First-principles data

Formula  Space group  Method  Remark  Maximum atomic magnetic moment μ_max [μ_B]  net magnetization [T]  abs(P(E_F)) [%]  Lowest energy among non-FM spin configurations, referenced to FM [meV per magnetic atom]
Ni5Pt4Ru  Cmmm  r2SCAN meta-GGA  -  1.77  0.72  61  24
Zr16Co4As17  P-3m1  r2SCAN meta-GGA  the magnetic order is undecided  0.67  0.00  0.00  -1